Calculated properties

At the r2SCAN+rVV10 level, CsRbNbI6 in C2, no. 5 shows an on-site magnetic moment m_Nb of 0.79 μ_B.